First-principles data

* LaS2Br2 in C2/m: r2SCAN+rVV10 electron mass within layers 15 m_e, electron density of states mass 12 m_e, effective density of conduction states at 300 K 1e+21 per cm³, distance to the next conduction band 1.64 eV, hole mass 22 m_e, hole mass within layers 20 m_e